Computed values

## brizziite (sodium antimonate)
LAK results
formation energy: -1.79 eV/atom

## Be2Al6O11 in P-1, triclinic
r²SCAN, Reuss's bound at 300 K results
Reuss bulk modulus at 300 K by r2SCAN: 216.5 GPa

## Th5CdAs4 in R-3m, rhombohedral
r²SCAN+rVV10 results
formation energy: -1.24 eV/atom

## Mn2IrAl(113) surface in P4/mmm, tetragonal
r2SCAN results
surface energy: 1.92 J/m2